DFT results

* P₂S₆Tl₂ (Immm, No. 71), negative charge carriers (e⁻): HSE06 + SOC Seebeck coefficient (1e+18 cm⁻³ doping, 600 K) -689 uV/K, Seebeck coefficient (1e+19 cm⁻³ doping, 600 K) -491 uV/K, Seebeck coefficient (1e+20 cm⁻³ doping, 600 K) -295 uV/K, Seebeck coefficient (1e+21 cm⁻³ doping, 600 K) -113 uV/K